First-principles data

Calculations on interstitial Cl in the Ti(0001) subsurface (Cl areal density 1.9 nm⁻², energetically preferred site in the top 2.15 Å of the solid) with rev-vdW-DF2 (remark: magnetic, but relaxed without spin) yield a height of Cl above the clean surface's top atoms of -0.49 Å, a distance from Cl to the nearest Ti of 2.32 Å and a Bader charge of Cl of -1.28 e.